Relaxed structures from a DFT study of these cases:
- HfCl4 adsorbed on a full inhibitor layer of butyl(dimethylamino)dimethylsilane (bound by SiMe2(nBu)(NMe2) + H* → SiC6H15* + C2H7N; 2.5 per nm²) on amorphous HfO2 with 6.7 OH per nm²
- the reaction HfCl4 → HfCl3* + Cl* at a full inhibitor layer of butyl(dimethylamino)dimethylsilane (bound by SiMe2(nBu)(NMe2) + H* → SiC6H15* + C2H7N; 2.5 per nm²) on amorphous HfO2 with 6.7 OH per nm²
- the reaction O-H* + HfCl4 → O-HfCl3* + HCl at a full inhibitor layer of butyl(dimethylamino)dimethylsilane (bound by SiMe2(nBu)(NMe2) + H* → SiC6H15* + C2H7N; 2.5 per nm²) on amorphous HfO2 with 6.7 OH per nm²
- the reaction O-[C6H15Si]* + HfCl4 → O-HfCl3* + [C6H15Si]Cl at a full inhibitor layer of butyl(dimethylamino)dimethylsilane (bound by SiMe2(nBu)(NMe2) + H* → SiC6H15* + C2H7N; 2.5 per nm²) on amorphous HfO2 with 6.7 OH per nm²
- HfCl4 adsorbed on a full inhibitor layer of butyl(dimethylamino)dimethylsilane (bound by SiMe2(nBu)(NMe2) + H* → SiC6H15* + C2H7N; 2.5 per nm²), less one molecule per cell, on amorphous HfO2 with 6.7 OH per nm²
- the reaction O-H* + HfCl4 → O-HfCl3* + HCl at a full inhibitor layer of butyl(dimethylamino)dimethylsilane (bound by SiMe2(nBu)(NMe2) + H* → SiC6H15* + C2H7N; 2.5 per nm²), less one molecule per cell, on amorphous HfO2 with 6.7 OH per nm²
- the reaction O-[C6H15Si]* + HfCl4 → O-HfCl3* + [C6H15Si]Cl at a full inhibitor layer of butyl(dimethylamino)dimethylsilane (bound by SiMe2(nBu)(NMe2) + H* → SiC6H15* + C2H7N; 2.5 per nm²), less one molecule per cell, on amorphous HfO2 with 6.7 OH per nm²
- the reaction HfCl4 → HfCl3* + Cl* at a full inhibitor layer of butyl(dimethylamino)dimethylsilane (bound by SiMe2(nBu)(NMe2) + H* → SiC6H15* + C2H7N; 2.5 per nm²), less one molecule per cell, on amorphous HfO2 with 6.7 OH per nm²

They can include metastable forms and reference structures, such as a clean host or a free molecule. Learned potentials proposed many of the starting structures, and made any amorphous part.

A slab (C12Cl4H42Hf29O63Si2), relaxed in r2SCAN+rVV10 with the first 49 atoms held:
152
Lattice="11.0452 0 0 -0.3012 10.8186 0 0 0 30" pbc="T T F"
H 3.936 6.808 6
O 4.147 7.473 6.655
H 0.503 1.544 7.021
H 2.618 3.776 7.005
O 1.034 0.885 7.479
O 1.971 3.436 7.627
H 6.892 8.544 7.691
O 1.544 9.102 7.87
O 9.528 8.735 8.066
Hf 3.057 7.979 8.209
H 4.377 10.627 8.22
O 2.018 6.307 8.3
O 4.565 9.685 8.312
O 6.901 8.257 8.61
Hf -0.088 9.996 8.559
O 10.165 4.413 8.75
Hf 2.333 1.742 8.914
O 4.261 1.958 8.916
Hf 1.026 4.792 8.981
H 6.879 6.044 8.958
O 9.872 0.572 9.287
O 6.962 5.309 9.578
O 7.571 2.533 9.751
Hf 8.725 8.243 9.782
O 1.72 0.124 9.932
Hf 5.617 9.168 10.042
O 1.548 3.061 10.13
Hf 8.717 4.309 10.109
O 3.958 7.954 10.117
Hf 5.618 2.347 10.356
O 9.403 6.454 10.389
O 10.53 9.066 10.431
O 5.564 0.263 10.567
Hf 8.797 1.012 10.78
O 7.66 9.826 10.836
O 0.983 5.385 10.872
O 5.046 4.194 10.951
O 6.887 7.56 10.973
O 9.74 2.813 11.216
Hf 6.206 5.764 11.69
O 1.466 8.172 11.661
Hf 0.733 10.249 11.7
Hf -0.152 6.857 11.828
Hf 0.517 3.438 11.92
O 7.726 4.499 11.956
O 4.279 2.079 12.061
O 6.846 1.814 12.203
Hf 3.387 7.977 12.179
O 5.192 9.052 12.168
O 9.972 0.173 12.255
O 0.996 1.493 12.345
O 4.176 6.125 12.346
Hf 5.157 0.3 12.639
O 10.289 5.044 12.605
O 2.786 10.193 12.561
Hf 4.041 3.95 12.821
O 9.412 8.106 12.805
Hf 7.378 8.689 12.753
O 2.069 4.015 13.143
O 6.763 6.89 13.469
O 6.7 10.46 13.496
Hf 7.477 3.151 13.587
O 5.807 4.337 13.622
O 0.451 9.909 13.733
O 0.412 6.868 13.913
Hf 10.772 1.066 13.98
O -0.058 3.151 14.207
O 3.008 8.12 14.247
O 8.85 1.752 14.269
O 4.459 0.07 14.545
Hf 10.263 5.143 14.592
Hf 10.148 8.62 14.744
O 3.863 2.779 14.773
O 8.308 4.707 14.842
Hf 2.246 10.111 14.776
H 5.757 4.988 14.899
O 7.929 8.756 14.867
O 6.516 1.889 15.01
O 1.553 1.224 15.054
Hf 1.879 3.316 15.085
O 3.235 5.23 15.109
Hf 7.879 0.171 15.154
Hf 7.504 6.688 15.397
Hf 1.914 6.837 15.362
O 9.604 10.535 15.37
O 9.534 6.841 15.607
O 0.802 5.018 15.824
O 5.838 5.458 15.831
O 0.992 8.636 15.872
Hf 4.809 1.466 15.965
O 6.452 0.032 16.684
O 3.339 0.066 16.767
Hf 4.188 4.909 16.842
H 8.27 2.496 16.852
O 2.73 3.363 17.065
H 5.966 9.996 17.095
O 3.073 6.675 17.152
O 7.115 7.391 17.208
O 5.335 3.109 17.262
H 6.291 3.244 17.266
H 0.291 0.229 17.359
H 7.867 4.827 17.515
H 9.932 8.9 17.739
H 9.325 1.448 17.825
H 2.178 3.543 17.847
H 10.162 3.83 17.768
H 0.816 1.819 17.916
C 8.638 2.299 17.868
H 2.926 7.12 17.995
C 0.85 0.75 18.139
H 8.604 9.98 18.2
Si 2.584 0.083 18.265
H 9.921 6.183 18.287
H 1.537 8.55 18.336
C 9.319 3.548 18.413
H 7.789 2.001 18.49
C 8.354 4.729 18.498
C 9.129 9.056 18.465
Si 7.966 7.598 18.601
C 9.012 6.055 18.888
C 2.199 9.168 18.946
H 5.485 0.085 19.009
H 3.837 2.087 19.001
O 4.542 5.217 18.969
H 3.201 8.728 19.005
H 0.325 0.597 19.086
H 7.559 4.48 19.215
H 5.481 5.055 19.159
C 3.619 1.107 19.445
H 9.749 3.35 19.399
H 9.613 9.235 19.431
Cl 1.623 4.929 19.514
H 6.172 8.854 19.722
C 4.93 0.446 19.885
H 9.349 6.012 19.93
H 6.048 2.262 20.048
C 6.76 7.965 19.969
H 1.805 9.179 19.965
H 6.063 7.148 20.148
H 7.702 0.347 20.247
H 3.002 1.32 20.328
H 4.41 10.376 20.489
C 5.839 1.382 20.669
Hf 3.628 5.107 20.893
H 7.27 8.163 20.914
C 7.145 0.735 21.105
H 5.301 1.76 21.544
H 7.786 1.448 21.627
Cl 5.907 4.787 21.554
Cl 3.268 7.215 21.77
H 6.659 10.715 21.78
Cl 2.833 3.492 22.38

A slab (C12H42Hf28O63Si2), relaxed in r2SCAN+rVV10 with the first 49 atoms held:
147
Lattice="11.0452 0 0 -0.3012 10.8186 0 0 0 30" pbc="T T F"
H 3.936 6.808 6
O 4.147 7.473 6.655
H 0.503 1.544 7.021
H 2.618 3.776 7.005
O 1.034 0.885 7.479
O 1.971 3.436 7.627
H 6.892 8.544 7.691
O 1.544 9.102 7.87
O 9.528 8.735 8.066
Hf 3.057 7.979 8.209
H 4.377 10.627 8.22
O 2.018 6.307 8.3
O 4.565 9.685 8.312
O 6.901 8.257 8.61
Hf -0.088 9.996 8.559
O 10.165 4.413 8.75
Hf 2.333 1.742 8.914
O 4.261 1.958 8.916
Hf 1.026 4.792 8.981
H 6.879 6.044 8.958
O 9.872 0.572 9.287
O 6.962 5.309 9.578
O 7.571 2.533 9.751
Hf 8.725 8.243 9.782
O 1.72 0.124 9.932
Hf 5.617 9.168 10.042
O 1.548 3.061 10.13
Hf 8.717 4.309 10.109
O 3.958 7.954 10.117
Hf 5.618 2.347 10.356
O 9.403 6.454 10.389
O 10.53 9.066 10.431
O 5.564 0.263 10.567
Hf 8.797 1.012 10.78
O 7.66 9.826 10.836
O 0.983 5.385 10.872
O 5.046 4.194 10.951
O 6.887 7.56 10.973
O 9.74 2.813 11.216
Hf 6.206 5.764 11.69
O 1.466 8.172 11.661
Hf 0.733 10.249 11.7
Hf -0.152 6.857 11.828
Hf 0.517 3.438 11.92
O 7.726 4.499 11.956
O 4.279 2.079 12.061
O 6.846 1.814 12.203
Hf 3.387 7.977 12.179
O 5.192 9.052 12.168
O 9.964 0.165 12.259
O 0.985 1.481 12.336
O 4.172 6.116 12.329
Hf 5.151 0.298 12.64
O 10.289 5.037 12.59
O 2.792 10.187 12.553
Hf 4.03 3.993 12.787
O 9.409 8.1 12.804
Hf 7.378 8.684 12.754
O 2.081 3.908 13.147
O 6.758 6.88 13.465
O 6.699 10.452 13.495
Hf 7.473 3.133 13.598
O 5.788 4.282 13.6
O 0.456 9.905 13.729
O 0.408 6.861 13.902
Hf 10.785 1.064 13.979
O -0.066 3.15 14.212
O 3.022 8.124 14.245
O 8.859 1.738 14.26
O 4.438 0.097 14.546
Hf 10.243 5.139 14.573
Hf 10.162 8.603 14.745
O 8.29 4.708 14.827
Hf 2.242 10.096 14.778
H 5.726 5.022 14.854
O 7.922 8.745 14.875
O 6.539 1.855 15.037
O 3.21 5.22 14.999
Hf 7.906 0.149 15.145
O 1.571 1.222 15.057
O 3.89 2.839 15.131
Hf 1.871 3.325 15.134
Hf 1.935 6.794 15.346
Hf 7.485 6.669 15.402
O 9.622 10.52 15.373
O 9.521 6.832 15.601
O 0.76 5.03 15.812
O 5.818 5.462 15.775
O 0.994 8.629 15.86
Hf 4.889 1.366 16.046
O 6.211 10.748 16.703
Hf 4.207 4.739 16.805
O 3.07 10.812 16.808
H 8.061 2.381 16.939
H 6.062 9.869 17.074
O 2.426 3.561 17.209
O 2.929 6.474 17.16
O 7.135 7.344 17.258
H 0.311 0.138 17.396
O 5.145 2.9 17.467
H 10.117 3.691 17.497
H 1.743 4.083 17.648
H 7.831 4.713 17.551
H 9.303 1.333 17.691
H 9.919 8.898 17.782
C 8.625 2.177 17.855
H 0.907 1.701 17.973
H 2.95 6.937 18.001
H 9.977 6.077 18.063
C 0.884 0.63 18.183
H 5.72 3.07 18.219
C 9.379 3.433 18.269
H 8.569 9.892 18.345
Si 2.315 10.784 18.299
H 1.603 8.422 18.366
C 8.438 4.619 18.462
O 5.004 5.388 18.496
H 5.468 6.232 18.505
C 9.141 8.98 18.546
H 7.904 1.875 18.62
Si 8.051 7.465 18.618
C 9.147 5.941 18.767
H 5.58 0.337 19.008
H 3.287 8.602 18.964
C 2.281 9.036 18.962
H 0.357 0.481 19.13
H 3.628 2.033 19.186
H 9.95 3.252 19.187
H 7.717 4.389 19.257
C 3.574 0.999 19.538
H 9.655 9.127 19.5
H 9.599 5.906 19.766
C 4.966 0.481 19.908
H 6.205 8.448 19.957
H 1.926 9.034 19.996
C 6.924 7.636 20.104
H 6.365 6.725 20.33
H 7.689 0.537 20.437
H 2.951 1.029 20.443
H 5.899 2.364 20.392
H 4.576 10.306 20.363
C 5.735 1.386 20.866
H 7.513 7.886 20.991
C 7.064 0.783 21.3
H 5.113 1.59 21.744
H 7.63 1.464 21.938
H 6.603 10.675 21.857

A slab (C12H42Hf28O63Si2), relaxed in r2SCAN+rVV10 with the first 49 atoms held:
147
Lattice="11.0452 0 0 -0.3012 10.8186 0 0 0 30" pbc="T T F"
H 3.936 6.808 6
O 4.147 7.473 6.655
H 0.503 1.544 7.021
H 2.618 3.776 7.005
O 1.034 0.885 7.479
O 1.971 3.436 7.627
H 6.892 8.544 7.691
O 1.544 9.102 7.87
O 9.528 8.735 8.066
Hf 3.057 7.979 8.209
H 4.377 10.627 8.22
O 2.018 6.307 8.3
O 4.565 9.685 8.312
O 6.901 8.257 8.61
Hf -0.088 9.996 8.559
O 10.165 4.413 8.75
Hf 2.333 1.742 8.914
O 4.261 1.958 8.916
Hf 1.026 4.792 8.981
H 6.879 6.044 8.958
O 9.872 0.572 9.287
O 6.962 5.309 9.578
O 7.571 2.533 9.751
Hf 8.725 8.243 9.782
O 1.72 0.124 9.932
Hf 5.617 9.168 10.042
O 1.548 3.061 10.13
Hf 8.717 4.309 10.109
O 3.958 7.954 10.117
Hf 5.618 2.347 10.356
O 9.403 6.454 10.389
O 10.53 9.066 10.431
O 5.564 0.263 10.567
Hf 8.797 1.012 10.78
O 7.66 9.826 10.836
O 0.983 5.385 10.872
O 5.046 4.194 10.951
O 6.887 7.56 10.973
O 9.74 2.813 11.216
Hf 6.206 5.764 11.69
O 1.466 8.172 11.661
Hf 0.733 10.249 11.7
Hf -0.152 6.857 11.828
Hf 0.517 3.438 11.92
O 7.726 4.499 11.956
O 4.279 2.079 12.061
O 6.846 1.814 12.203
Hf 3.387 7.977 12.179
O 5.192 9.052 12.168
O 9.969 0.172 12.26
O 0.995 1.491 12.346
O 4.181 6.127 12.351
Hf 5.151 0.297 12.636
O 10.29 5.043 12.604
O 2.786 10.194 12.56
Hf 7.381 8.692 12.749
Hf 4.044 3.956 12.825
O 9.414 8.105 12.802
O 2.071 4.001 13.135
O 6.763 6.893 13.471
O 6.699 10.463 13.49
Hf 7.481 3.151 13.584
O 5.812 4.328 13.616
O 0.452 9.911 13.732
O 0.407 6.868 13.919
Hf 10.781 1.067 13.985
O -0.054 3.155 14.207
O 3.006 8.122 14.245
O 8.856 1.749 14.269
O 4.458 0.058 14.548
Hf 10.259 5.15 14.59
Hf 10.156 8.617 14.745
O 3.87 2.784 14.808
O 8.307 4.712 14.838
Hf 2.241 10.102 14.777
H 5.759 4.985 14.925
O 7.934 8.765 14.858
O 6.528 1.887 15.018
Hf 7.888 0.164 15.145
O 1.561 1.225 15.063
Hf 1.88 3.335 15.086
O 3.212 5.222 15.092
Hf 7.494 6.693 15.392
Hf 1.929 6.818 15.364
O 9.613 10.534 15.383
O 9.525 6.845 15.617
O 0.78 5.014 15.84
O 5.856 5.448 15.844
O 0.993 8.648 15.871
Hf 4.824 1.452 15.957
O 6.472 0.007 16.686
O 3.365 0.066 16.795
H 8.325 2.5 16.845
Hf 4.21 4.874 16.882
H 5.983 9.949 17.047
O 2.68 3.373 17.093
O 3.025 6.648 17.143
O 7.087 7.449 17.186
O 5.313 3.047 17.321
H 0.313 0.122 17.44
H 6.266 3.192 17.369
H 7.871 4.821 17.485
H 10.16 3.848 17.832
H 9.341 1.456 17.864
H 0.813 1.734 17.926
C 8.65 2.305 17.875
H 2.11 3.49 17.86
H 9.772 8.993 17.897
H 3.013 7.055 18.015
C 0.877 0.677 18.192
Si 2.636 0.067 18.294
H 9.845 6.233 18.276
C 9.296 3.562 18.446
H 1.643 8.528 18.422
H 8.401 10.002 18.381
H 7.775 2.005 18.458
C 8.319 4.735 18.485
Si 7.846 7.585 18.629
C 8.959 9.09 18.622
O 4.425 5.336 18.815
C 8.946 6.071 18.886
H 5.574 0.336 19.009
H 3.741 2.155 19.047
H 3.322 8.726 19.023
C 2.317 9.159 19.006
H 0.377 0.542 19.156
H 7.485 4.491 19.159
H 4.902 4.721 19.378
C 3.615 1.155 19.475
H 9.683 3.366 19.452
H 9.421 9.245 19.602
H 6.031 8.72 19.842
C 4.984 0.609 19.893
H 9.287 6.03 19.927
H 5.836 6.972 19.947
C 6.573 7.779 19.976
H 1.954 9.18 20.037
H 5.989 2.487 20.121
H 7.723 0.642 20.346
H 2.991 1.29 20.369
H 4.551 10.5 20.463
C 5.806 1.588 20.724
H 7.033 7.807 20.968
C 7.128 0.994 21.192
H 5.216 1.916 21.587
H 7.727 1.722 21.743
H 6.957 0.136 21.847

A slab (C12Cl4H42Hf29O63Si2), relaxed in r2SCAN+rVV10 with the first 49 atoms held:
152
Lattice="11.0452 0 0 -0.3012 10.8186 0 0 0 30" pbc="T T F"
H 3.936 6.808 6
O 4.147 7.473 6.655
H 0.503 1.544 7.021
H 2.618 3.776 7.005
O 1.034 0.885 7.479
O 1.971 3.436 7.627
H 6.892 8.544 7.691
O 1.544 9.102 7.87
O 9.528 8.735 8.066
Hf 3.057 7.979 8.209
H 4.377 10.627 8.22
O 2.018 6.307 8.3
O 4.565 9.685 8.312
O 6.901 8.257 8.61
Hf -0.088 9.996 8.559
O 10.165 4.413 8.75
Hf 2.333 1.742 8.914
O 4.261 1.958 8.916
Hf 1.026 4.792 8.981
H 6.879 6.044 8.958
O 9.872 0.572 9.287
O 6.962 5.309 9.578
O 7.571 2.533 9.751
Hf 8.725 8.243 9.782
O 1.72 0.124 9.932
Hf 5.617 9.168 10.042
O 1.548 3.061 10.13
Hf 8.717 4.309 10.109
O 3.958 7.954 10.117
Hf 5.618 2.347 10.356
O 9.403 6.454 10.389
O 10.53 9.066 10.431
O 5.564 0.263 10.567
Hf 8.797 1.012 10.78
O 7.66 9.826 10.836
O 0.983 5.385 10.872
O 5.046 4.194 10.951
O 6.887 7.56 10.973
O 9.74 2.813 11.216
Hf 6.206 5.764 11.69
O 1.466 8.172 11.661
Hf 0.733 10.249 11.7
Hf -0.152 6.857 11.828
Hf 0.517 3.438 11.92
O 7.726 4.499 11.956
O 4.279 2.079 12.061
O 6.846 1.814 12.203
Hf 3.387 7.977 12.179
O 5.192 9.052 12.168
O 9.975 0.175 12.256
O 0.998 1.496 12.349
O 4.18 6.124 12.355
Hf 5.152 0.297 12.636
O 10.288 5.041 12.604
O 2.785 10.195 12.557
Hf 7.379 8.694 12.747
Hf 4.043 3.95 12.826
O 9.411 8.103 12.797
O 2.07 4.022 13.152
O 6.757 6.891 13.47
O 6.703 10.465 13.483
Hf 7.474 3.151 13.586
O 5.802 4.323 13.637
O 0.451 9.909 13.732
O 0.402 6.87 13.913
Hf 10.782 1.071 13.987
O -0.051 3.158 14.22
O 3.007 8.116 14.238
O 8.855 1.752 14.263
O 4.463 0.043 14.544
Hf 10.257 5.147 14.589
Hf 10.151 8.614 14.739
O 3.849 2.754 14.807
O 8.3 4.712 14.834
O 7.933 8.762 14.848
Hf 2.24 10.106 14.777
O 6.523 1.878 15.011
H 5.734 4.975 14.982
Hf 7.89 0.163 15.14
O 1.553 1.223 15.066
Hf 1.885 3.334 15.106
O 3.233 5.208 15.157
Hf 7.486 6.684 15.38
Hf 1.93 6.82 15.355
O 9.612 10.533 15.376
O 9.514 6.843 15.609
O 0.783 5.034 15.833
O 5.839 5.452 15.89
O 0.992 8.633 15.867
Hf 4.826 1.44 15.954
O 6.171 10.813 16.675
O 3.342 0.055 16.771
H 8.265 2.501 16.795
Hf 4.186 4.911 16.951
H 5.986 9.933 17.03
O 2.636 3.443 17.134
O 3.068 6.724 17.135
O 7.086 7.474 17.168
O 5.261 3.056 17.302
H 0.282 0.226 17.412
H 7.874 4.835 17.412
H 6.205 3.188 17.457
H 9.31 1.456 17.786
C 8.613 2.299 17.816
H 2.008 3.675 17.835
H 10.132 3.834 17.771
H 9.919 8.916 17.815
H 0.839 1.812 17.946
H 2.94 7.236 17.941
C 0.864 0.746 18.176
Si 2.597 0.066 18.267
H 9.863 6.189 18.286
H 1.538 8.537 18.315
H 8.589 9.993 18.268
H 7.753 1.989 18.417
C 9.266 3.552 18.384
C 8.295 4.731 18.421
C 9.1 9.059 18.525
Si 7.923 7.611 18.564
H 5.535 0.149 18.928
C 8.936 6.051 18.857
C 2.189 9.149 18.942
O 4.347 5.2 18.98
H 3.189 8.71 19.027
H 0.365 0.602 19.139
H 3.791 2.077 19.05
H 7.443 4.484 19.07
H 9.657 3.356 19.388
C 3.638 1.07 19.454
H 9.559 9.206 19.508
Cl 1.247 5.192 19.715
C 4.991 0.456 19.83
H 5.831 7.218 19.82
H 6.214 8.916 19.777
H 9.25 5.99 19.906
C 6.659 7.926 19.905
H 6.056 2.305 20.027
H 1.772 9.159 19.952
H 7.765 0.407 20.118
H 3.039 1.209 20.361
H 4.526 10.359 20.411
C 5.894 1.397 20.622
Hf 3.424 5.231 20.621
H 7.07 7.919 20.921
C 7.229 0.769 21
H 6.554 6.051 21.177
H 7.877 1.482 21.514
H 5.37 1.722 21.525
Cl 6.12 4.949 21.7
Cl 3.517 7.318 21.679
H 6.78 10.733 21.665
Cl 3.216 3.402 22.095

A slab (C12Cl3H41Hf29O63Si2), relaxed in r2SCAN+rVV10 with the first 49 atoms held:
150
Lattice="11.0452 0 0 -0.3012 10.8186 0 0 0 30" pbc="T T F"
H 3.936 6.808 6
O 4.147 7.473 6.655
H 0.503 1.544 7.021
H 2.618 3.776 7.005
O 1.034 0.885 7.479
O 1.971 3.436 7.627
H 6.892 8.544 7.691
O 1.544 9.102 7.87
O 9.528 8.735 8.066
Hf 3.057 7.979 8.209
H 4.377 10.627 8.22
O 2.018 6.307 8.3
O 4.565 9.685 8.312
O 6.901 8.257 8.61
Hf -0.088 9.996 8.559
O 10.165 4.413 8.75
Hf 2.333 1.742 8.914
O 4.261 1.958 8.916
Hf 1.026 4.792 8.981
H 6.879 6.044 8.958
O 9.872 0.572 9.287
O 6.962 5.309 9.578
O 7.571 2.533 9.751
Hf 8.725 8.243 9.782
O 1.72 0.124 9.932
Hf 5.617 9.168 10.042
O 1.548 3.061 10.13
Hf 8.717 4.309 10.109
O 3.958 7.954 10.117
Hf 5.618 2.347 10.356
O 9.403 6.454 10.389
O 10.53 9.066 10.431
O 5.564 0.263 10.567
Hf 8.797 1.012 10.78
O 7.66 9.826 10.836
O 0.983 5.385 10.872
O 5.046 4.194 10.951
O 6.887 7.56 10.973
O 9.74 2.813 11.216
Hf 6.206 5.764 11.69
O 1.466 8.172 11.661
Hf 0.733 10.249 11.7
Hf -0.152 6.857 11.828
Hf 0.517 3.438 11.92
O 7.726 4.499 11.956
O 4.279 2.079 12.061
O 6.846 1.814 12.203
Hf 3.387 7.977 12.179
O 5.192 9.052 12.168
O 9.973 0.176 12.257
O 1 1.494 12.35
O 4.176 6.126 12.354
Hf 5.156 0.3 12.639
O 10.285 5.04 12.6
O 2.785 10.194 12.562
Hf 4.04 3.949 12.824
O 9.41 8.109 12.805
Hf 7.376 8.687 12.754
O 2.066 4.021 13.15
O 6.763 6.889 13.471
O 6.703 10.461 13.495
Hf 7.473 3.154 13.587
O 5.804 4.333 13.623
O 0.45 9.913 13.732
O 0.408 6.864 13.904
Hf 10.777 1.068 13.985
O -0.053 3.153 14.211
O 3.012 8.119 14.243
O 8.851 1.752 14.27
O 4.46 0.063 14.546
Hf 10.26 5.143 14.585
Hf 10.151 8.621 14.743
O 3.856 2.767 14.768
O 8.305 4.712 14.839
Hf 2.245 10.108 14.771
H 5.738 5.005 14.927
O 7.922 8.754 14.876
O 6.516 1.889 15.009
O 1.554 1.225 15.069
Hf 1.883 3.329 15.097
O 3.228 5.21 15.14
Hf 7.88 0.171 15.152
Hf 1.921 6.821 15.344
Hf 7.507 6.686 15.399
O 9.605 10.533 15.378
O 9.537 6.842 15.603
O 0.788 5.02 15.827
O 5.836 5.474 15.845
O 0.989 8.634 15.86
Hf 4.81 1.469 15.956
O 6.451 0.027 16.683
O 3.35 0.051 16.771
H 8.257 2.355 16.878
Hf 4.207 4.921 16.904
O 2.724 3.381 17.099
O 3.022 6.694 17.135
H 5.953 9.982 17.068
O 7.158 7.346 17.241
O 5.311 3.089 17.291
H 6.26 3.224 17.4
H 0.301 0.205 17.482
H 7.96 4.703 17.453
H 10.215 3.642 17.725
H 9.312 1.293 17.842
H 9.902 8.873 17.847
H 0.854 1.817 17.91
C 8.649 2.162 17.886
H 2.225 3.369 17.927
H 2.95 7.219 17.938
H 10.002 6.067 18.121
C 0.901 0.768 18.202
Si 2.618 0.044 18.271
H 1.467 8.545 18.26
H 8.52 9.869 18.324
C 9.371 3.406 18.386
C 8.441 4.615 18.439
H 7.805 1.899 18.531
Si 8.027 7.443 18.629
C 9.098 8.976 18.584
C 9.14 5.932 18.786
O 4.423 5.316 18.902
C 2.127 9.124 18.908
H 3.106 8.647 19.012
H 5.234 10.628 19
H 4.042 1.913 19.082
H 0.424 0.676 19.182
H 7.628 4.417 19.151
H 9.801 3.224 19.376
C 3.739 0.937 19.483
H 9.574 9.166 19.55
H 9.545 5.881 19.804
C 4.99 0.147 19.891
H 6.038 8.194 19.94
H 1.691 9.141 19.91
C 6.855 7.483 20.082
H 6.204 1.879 20.229
H 6.421 6.489 20.212
H 7.455 10.698 20.255
H 3.147 1.162 20.378
Cl 1.805 3.884 20.375
H 4.394 10.057 20.428
Hf 3.787 5.131 20.638
C 5.943 0.956 20.76
H 7.369 7.741 21.01
C 7.206 0.202 21.143
Cl 3.256 7.204 21.556
H 7.874 0.824 21.742
H 5.413 1.277 21.662
H 6.668 10.127 21.723
Cl 5.408 4.152 21.993

A slab (C12H42Hf28O63Si2), relaxed in r2SCAN+rVV10 with the first 49 atoms held:
147
Lattice="11.0452 0 0 -0.3012 10.8186 0 0 0 30" pbc="T T F"
H 3.936 6.808 6
O 4.147 7.473 6.655
H 0.503 1.544 7.021
H 2.618 3.776 7.005
O 1.034 0.885 7.479
O 1.971 3.436 7.627
H 6.892 8.544 7.691
O 1.544 9.102 7.87
O 9.528 8.735 8.066
Hf 3.057 7.979 8.209
H 4.377 10.627 8.22
O 2.018 6.307 8.3
O 4.565 9.685 8.312
O 6.901 8.257 8.61
Hf -0.088 9.996 8.559
O 10.165 4.413 8.75
Hf 2.333 1.742 8.914
O 4.261 1.958 8.916
Hf 1.026 4.792 8.981
H 6.879 6.044 8.958
O 9.872 0.572 9.287
O 6.962 5.309 9.578
O 7.571 2.533 9.751
Hf 8.725 8.243 9.782
O 1.72 0.124 9.932
Hf 5.617 9.168 10.042
O 1.548 3.061 10.13
Hf 8.717 4.309 10.109
O 3.958 7.954 10.117
Hf 5.618 2.347 10.356
O 9.403 6.454 10.389
O 10.53 9.066 10.431
O 5.564 0.263 10.567
Hf 8.797 1.012 10.78
O 7.66 9.826 10.836
O 0.983 5.385 10.872
O 5.046 4.194 10.951
O 6.887 7.56 10.973
O 9.74 2.813 11.216
Hf 6.206 5.764 11.69
O 1.466 8.172 11.661
Hf 0.733 10.249 11.7
Hf -0.152 6.857 11.828
Hf 0.517 3.438 11.92
O 7.726 4.499 11.956
O 4.279 2.079 12.061
O 6.846 1.814 12.203
Hf 3.387 7.977 12.179
O 5.192 9.052 12.168
O 9.96 0.132 12.249
O 0.961 1.464 12.315
O 4.172 6.109 12.334
O 10.296 5.029 12.606
O 2.834 10.18 12.571
Hf 5.115 0.301 12.69
Hf 4.018 4.03 12.697
Hf 7.38 8.679 12.738
O 9.434 8.078 12.793
O 2.12 3.723 13.155
O 6.756 6.854 13.446
O 6.678 10.437 13.474
Hf 7.42 3.078 13.664
O 5.664 4.125 13.719
O 0.482 9.897 13.733
O 0.452 6.789 13.894
Hf 10.762 1.041 13.964
O 8.85 1.721 14.221
O -0.088 3.14 14.205
O 3.078 8.1 14.237
O 4.361 0.396 14.602
Hf 10.242 5.113 14.598
Hf 10.198 8.585 14.734
O 8.27 4.7 14.823
O 7.95 8.72 14.814
Hf 2.28 10.179 14.81
H 5.66 5.139 14.915
O 1.539 1.222 15.03
O 3.211 4.992 14.995
Hf 7.886 0.107 15.128
Hf 1.839 3.318 15.119
O 6.586 1.79 15.172
Hf 1.994 6.808 15.32
Hf 7.493 6.722 15.397
O 9.624 10.492 15.359
O 9.543 6.817 15.602
O 5.748 5.656 15.774
O 1.006 8.523 15.82
O 0.802 4.938 15.867
O 3.419 2.803 16.337
Hf 4.97 1.317 16.454
O 6.154 10.411 16.49
H 8.989 2.604 16.81
H 6.666 3.43 16.807
Hf 4.254 4.663 16.814
O 2.915 10.666 16.771
H 6.13 9.519 16.865
O 3.152 6.602 17.017
O 5.757 3.279 17.076
O 7.063 7.504 17.178
H 8.243 4.931 17.358
H -0.11 10.549 17.363
C 9.164 2.465 17.886
H 3.133 7.048 17.867
H 9.919 1.683 18.002
H 10.526 4.14 18.048
H 0.25 8.999 18.108
C 0.402 10.073 18.203
H 8.233 2.103 18.333
H 8.863 9.622 18.335
Si 2.18 10.638 18.281
O 5.248 1.016 18.386
C 8.535 4.864 18.417
H 9.857 6.575 18.372
H 1.559 2.096 18.496
C 9.606 3.782 18.524
H 3.986 9.054 18.626
O 3.947 4.686 18.747
Si 7.594 7.527 18.734
H 5.461 0.171 18.782
H 7.633 4.529 18.943
C 8.962 6.247 18.916
C 2.302 1.514 19.053
H 3.215 2.097 19.135
C 8.186 9.258 19.111
H -0.093 10.416 19.116
H 1.78 7.78 19.197
H 7.345 9.957 19.169
H 3.266 5.046 19.315
C 3.209 9.419 19.311
H 9.848 3.619 19.58
H 5.738 6.139 19.681
C 6.212 7.096 19.911
H 5.438 7.866 19.897
C 2.46 8.233 19.932
H 9.246 6.182 19.974
H 1.894 1.37 20.06
H 8.721 9.311 20.063
H 3.739 9.956 20.107
H 3.171 7.45 20.23
H 6.596 7.042 20.935
H 0.12 7.093 20.932
H 0.975 9.451 20.902
C 1.637 8.617 21.158
C 0.814 7.455 21.694
H 2.315 8.991 21.933
H 1.456 6.618 21.982
H 0.23 7.743 22.569
